Pd₂Ag₃Au₆ in #12 was studied in DFT (r2SCAN), where its number of electrons in occupied 4d states per Pd atom equals 9.5, its centroid of the occupied Pd 4d PDOS (E_F = 0) equals -2.16 eV, its number of electrons in occupied 4d states per Ag atom equals 9.9, its centroid of the occupied Ag 4d PDOS (E_F = 0) equals -4.54 eV, its number of electrons in occupied 5d states per Au atom equals 9.8 and its centroid of the occupied Au 5d PDOS (E_F = 0) equals -4.24 eV.
Within r²SCAN+rVV10, Li2CaUTe4 in P2/m is found to have a Li–Te nearest-neighbor distance of 2.99 Å, a U–Te nearest-neighbor distance of 3.03 Å and a Ca–Te nearest-neighbor distance of 3.13 Å.
Within r²SCAN+U, LiSrNiF₆ in #163 is found to have a number of electrons in occupied 3d states per Ni atom of 7.6, an occupied Ni 3d band center relative to the valence band maximum of -4.11 eV, a number of electrons in occupied 2p states per F atom of 5.7 and an occupied F 2p band center relative to the valence band maximum of -1.59 eV.
Within r²SCAN+U, Ba2Sr6Cu3Co5O24 in P2 is found to have a Co–O nearest-neighbor distance of 1.79 Å, a Cu–O nearest-neighbor distance of 1.93 Å, a Sr–O nearest-neighbor distance of 2.64 Å and a Ba–O nearest-neighbor distance of 2.71 Å.
Ba2ZrF8 in Pnma was studied in DFT (r2SCAN), where its average net Bader charge per Ba atom equals 1.76 e, its average net Bader charge per Zr atom equals 2.86 e and its average net Bader charge per F atom equals -0.80 e.
Ni₁₇O₄(AsO₆)₂(AsO₄)₄ in #10 was studied in r²SCAN+U, where its m_e* equals 0.42 mₑ.
MgVIr2 in P4/mmm was studied in DFT (r2SCAN), where its average Bader volume per Mg atom equals 5.1 Å^3, its average Bader volume per V atom equals 8.5 Å^3 and its average Bader volume per Ir atom equals 22.0 Å^3.
Within DFT (r2SCAN), PrB₂C₂ in #127 (remark: metallic, and in good metals electrons carry most of the heat) is found to have an electronic thermal conductivity from the Wiedemann–Franz law at 300 K of 47 W/m-K, a bulk-to-shear modulus ratio of 1.38, a P-wave velocity V_P of 7.93 km/s, a transverse elastic wave velocity v_t of 4.81 km/s, a mean sound velocity v_m of 5.31 km/s, a Θ_D of 705 K and a minimum lattice thermal conductivity of 1.9 W/m-K.
BaPd₃Ag₂ in #191 was studied in DFT (r2SCAN), where its light transmittance τ_v of a 10 nm layer equals 26 %, its width of the hyperbolic region equals 0.00 eV and its average interband contribution to Im(ε) in the 800–2500 nm range equals 16.
Within DFT (r2SCAN), LiNbTe₃O₁₂ in #3 is found to have a Te–O nearest-neighbor distance of 1.89 Å, a Nb–O nearest-neighbor distance of 1.96 Å and a Li–O nearest-neighbor distance of 1.98 Å.
ScRu2Ge in P4/mmm was studied in DFT (r2SCAN), where its ΔE_f equals -0.57 eV per atom.
TiCo₆Ge₆ in #191 was studied in DFT (r2SCAN), where its ρ × λ (worst axis) equals 44.7 ×10⁻¹⁶ Ω m².
BaCrRuP2 in I-4m2 was studied in DFT (r2SCAN), where its modulus of the chromium nuclear quadrupole coupling e²Qq/h equals 13.0 MHz, its highest nuclear quadrupole resonance frequency of chromium equals 6.49 MHz, its electric field gradient V_zz at Ru equals 3.27 ×10²¹ V/m², its η_Q(Ru) equals 0.00, its modulus of the ruthenium nuclear quadrupole coupling e²Qq/h equals 36.3 MHz and its highest nuclear quadrupole resonance frequency of ruthenium equals 10.9 MHz.
Within r²SCAN+rVV10, Mn₂PtS₆ in #12 is found to have a site-averaged Mn spin moment (incl. induced contributions) of 3 μ_B.
Within hybrid DFT (HSE06), ZnInMoF6 in P312 is found to have a computed electronic band gap of 3.89 eV.
Within DFT (r2SCAN), CuAmOSe in #129 is found to have an electric field gradient V_zz at Cu of 0.31 ×10²¹ V/m², a η_Q(Cu) of 0.00, a modulus of the copper nuclear quadrupole coupling e²Qq/h of 1.64 MHz, a highest nuclear quadrupole resonance frequency of copper of 0.819 MHz, an electric field gradient V_zz at O of -0.46 ×10²¹ V/m² and a η_Q(O) of 0.00.
YAgAuSi₂ in #119 was studied in DFT (r2SCAN), where its ħω_p (intraband, unscreened) equals 4.60 eV, its lowest unscreened intraband plasma energy over electric-field directions equals 4.37 eV, its lowest-energy plasmon equals 15.03 eV, its solar absorptance of an opaque sample equals 46 %, its light transmittance τ_v of a 10 nm layer equals 30 % and its width of the hyperbolic region equals 0.00 eV.
Ca₂NiIr₃As₄ in #115 was studied in DFT (r2SCAN), where its ΔE_f equals -0.64 eV per atom.
TaNb₂B₆ in #191 was studied in DFT (r2SCAN), where its real permittivity ε′ at 633 nm equals -14 and its imaginary permittivity ε″ at 633 nm equals 20.
Within r²SCAN+U shifted to the HSE06 gap, Ac₂MgCrO₆ in #14 is found to have a refractive index along the b axis at 589 nm of 2.22, a RI at 589 nm (vibration direction 6° from a) of 2.23 and a refractive index (589 nm, nearly ⊥ ab plane) of 2.36.
Ba4PtIn in P21/m was studied in DFT (r2SCAN), where its average net Bader charge per Ba atom equals 0.97 e, its average net Bader charge per Pt atom equals -1.89 e and its average net Bader charge per In atom equals -1.97 e.
YPd2In5 in Immm was studied in DFT (r2SCAN), where its stiffness matrix element C44 equals 25.8 GPa, its stiffness matrix element C55 equals 21.9 GPa and its stiffness matrix element C66 equals 29.2 GPa.
Within DFT (r2SCAN), Fe₃VSe₄ in #81 is found to have a maximum local spin magnetic moment μ_spin within a sphere of 2.99 μ_B.
GeV2O6 in P-1 was studied in r²SCAN+U shifted to the HSE06 gap, where its 589 nm refractive index along an indicatrix axis inclined at 16° to b equals 2.14, its refractive index (589 nm, 30° from c) equals 2.30 and its RI at 589 nm (vibration direction 27° from a) equals 2.80.
Within DFT (r2SCAN), CsNaThO₃ in #11 is found to have an effective mass of electrons along the ab-plane normal of 0.50 mₑ, an electron effective mass along the b axis of 0.53 mₑ and an effective electron mass in the a direction of 0.82 mₑ.
Th₆Cd₇ in #55 was studied in DFT (r2SCAN), where its number of electrons in occupied 6d states per Th atom equals 3.4, its centroid of the occupied Th 6d PDOS (E_F = 0) equals -1.43 eV, its number of electrons in occupied 5f states per Th atom equals 0.4, its centroid of the occupied Th 5f PDOS (E_F = 0) equals -0.87 eV, its number of electrons in occupied 4d states per Cd atom equals 9.9 and its centroid of the occupied Cd 4d PDOS (E_F = 0) equals -8.99 eV.
Ir₂ZnIn in #123 was studied in DFT (r2SCAN), where its plasma energy equals 6.12 eV, its Fermi velocity v_F (rms) equals 9.30 ×10⁵ m/s, its resistivity–mean free path product (ρλ) equals 12.5 ×10⁻¹⁶ Ω m², its minimum plasma frequency equals 5.53 eV, its max. plasma freq. equals 6.40 eV and its ρλ along the most favorable axis equals 11.4 ×10⁻¹⁶ Ω m².
In2GaTe4 in I-42m was studied in r²SCAN+rVV10 (remark: elastically unstable), where its stiffness matrix element C11 equals 48.3 GPa, its stiffness matrix element C12 equals 13.7 GPa, its stiffness matrix element C13 equals 15.6 GPa, its stiffness matrix element C33 equals 14.4 GPa, its stiffness matrix element C44 equals 15.0 GPa and its stiffness matrix element C66 equals -12.6 GPa.
BaIrAl4 in Pmma was studied in DFT (r2SCAN), where its ħω_p (intraband, unscreened) equals 3.48 eV, its lowest unscreened intraband plasma energy over electric-field directions equals 2.99 eV, its lowest-energy plasmon equals 12.82 eV, its solar absorptance of an opaque sample equals 49 %, its light transmittance τ_v of a 10 nm layer equals 25 % and its width of the hyperbolic region equals 0.00 eV.
Within r²SCAN+U+rVV10, SrCa₂MnCl₈ in #10 is found to have a site-averaged Mn spin moment (incl. induced contributions) of 5 μ_B.
Within DFT (r2SCAN), Li3TiPt4 in I4/mmm is found to have an average net Bader charge per Li atom of 0.85 e, an average net Bader charge per Ti atom of 1.66 e and an average net Bader charge per Pt atom of -1.05 e.
Ca₃GaGe₃ in #44 was studied in DFT (r2SCAN), where its Im ε_inter at ħω = 0.5 eV equals 17, its Im ε_inter at ħω = 0.75 eV equals 19, its Im ε_inter at ħω = 1 eV equals 16, its Im ε_inter at ħω = 1.25 eV equals 12, its Im ε_inter at ħω = 1.5 eV equals 11 and its Im ε_inter at ħω = 2 eV equals 7.9.